Computed values

Q: What does r2SCAN+rVV10 give for Ag2GeTe2S (Cmc21, no. 36)?
A: The elastic stiffness C11 is 59.7 GPa, the elastic stiffness C12 is 44.0 GPa, the elastic stiffness C13 is 38.0 GPa, the elastic stiffness C22 is 71.4 GPa, the elastic stiffness C23 is 34.0 GPa and the elastic stiffness C33 is 76.3 GPa.

Task: estimate the r2SCAN+rVV10 result for BiLaSe3 (P21/m, no. 11).
Answer: elastic stiffness C46 -0.6 GPa

Q: What does r2SCAN meta-GGA give for RuSrTeO6 (P312, no. 149)?
A: The elastic stiffness C11 is 230 GPa, the elastic stiffness C12 is 121 GPa, the elastic stiffness C13 is 55.7 GPa, the elastic stiffness C33 is 107 GPa, the elastic stiffness C44 is 39.8 GPa and the elastic stiffness C15 is -15.2 GPa.

Task: estimate the r2SCAN+rVV10 result for PCl5 (C2/m, no. 12).
Answer: elastic stiffness C44 7.9 GPa, elastic stiffness C55 8.9 GPa, elastic stiffness C66 6.2 GPa, elastic stiffness C15 -3.8 GPa, elastic stiffness C25 6.2 GPa and elastic stiffness C35 1.8 GPa

Q: What does r2SCAN meta-GGA give for ordered Zr0.5Ti0.5AsTe (Imm2, no. 44)?
A: The elastic stiffness C11 is 153 GPa, the elastic stiffness C12 is 27.3 GPa, the elastic stiffness C13 is 62.4 GPa, the elastic stiffness C22 is 161 GPa, the elastic stiffness C23 is 41.0 GPa and the elastic stiffness C33 is 167 GPa.

Q: What does r2SCAN meta-GGA give for ZrHg3 (Pm-3m)?
A: The elastic stiffness C11 is 104 GPa, the elastic stiffness C12 is 90.5 GPa and the elastic stiffness C44 is 44.4 GPa.

Q: What does r2SCAN meta-GGA give for Cu2MgSr (P63/mmc, no. 194)?
A: The elastic stiffness C11 is 82.6 GPa, the elastic stiffness C12 is 48.9 GPa, the elastic stiffness C13 is 18.0 GPa, the elastic stiffness C33 is 60.7 GPa and the elastic stiffness C44 is 13.8 GPa.

Q: What does r2SCAN+rVV10 give for TiTa2S6 (C2/m)?
A: The elastic stiffness C11 is 54.5 GPa, the elastic stiffness C12 is 21.0 GPa, the elastic stiffness C13 is 49.8 GPa, the elastic stiffness C22 is 173 GPa, the elastic stiffness C23 is 25.4 GPa and the elastic stiffness C33 is 81.8 GPa.

Task: estimate the r2SCAN meta-GGA result for Sn3InPt2Ba2 (Cm, no. 8).
Answer: elastic stiffness C11 70.9 GPa, elastic stiffness C12 37.4 GPa, elastic stiffness C13 31.7 GPa, elastic stiffness C22 111 GPa, elastic stiffness C23 63.7 GPa and elastic stiffness C33 93.2 GPa

Q: What does r2SCAN+rVV10 give for As2Se3 (Pnma, no. 62)?
A: The elastic stiffness C11 is 25.7 GPa, the elastic stiffness C12 is 14.5 GPa, the elastic stiffness C13 is 17.3 GPa, the elastic stiffness C22 is 99.7 GPa, the elastic stiffness C23 is 18.7 GPa and the elastic stiffness C33 is 26.1 GPa.

Task: estimate the r2SCAN meta-GGA result for ordered TiGe1.5Si0.5 (C2221, no. 20).
Answer: elastic stiffness C11 260 GPa, elastic stiffness C12 23.9 GPa, elastic stiffness C13 89.9 GPa, elastic stiffness C22 265 GPa, elastic stiffness C23 38.3 GPa and elastic stiffness C33 350 GPa

Q: What does r2SCAN+U+rVV10 give for CoTa2F12 (P-1)?
A: The elastic stiffness C44 is 19.8 GPa, the elastic stiffness C55 is 22.4 GPa, the elastic stiffness C66 is 16.4 GPa, the elastic stiffness C14 is -4.2 GPa, the elastic stiffness C15 is -2.5 GPa and the elastic stiffness C16 is 1.5 GPa.

Task: estimate the r2SCAN meta-GGA result for Bi2SF4 (P42/mnm).
Answer: elastic stiffness C11 145 GPa, elastic stiffness C12 77.8 GPa, elastic stiffness C13 84.9 GPa, elastic stiffness C33 194 GPa, elastic stiffness C44 54.2 GPa and elastic stiffness C66 44.4 GPa

Q: What does r2SCAN meta-GGA give for Mg5Zn (Pmma)?
A: The elastic stiffness C44 is 15.9 GPa, the elastic stiffness C55 is 26.4 GPa and the elastic stiffness C66 is 16.6 GPa.

Task: estimate the r2SCAN meta-GGA result for ZnPtY (Cmcm, no. 63).
Answer: elastic stiffness C44 43.0 GPa, elastic stiffness C55 63.4 GPa and elastic stiffness C66 42.7 GPa

Task: estimate the r2SCAN meta-GGA result for IrAgCa2O6 (P1, no. 1).
Answer: elastic stiffness C11 174 GPa, elastic stiffness C12 82.8 GPa, elastic stiffness C13 103 GPa, elastic stiffness C22 127 GPa, elastic stiffness C23 77.4 GPa and elastic stiffness C33 136 GPa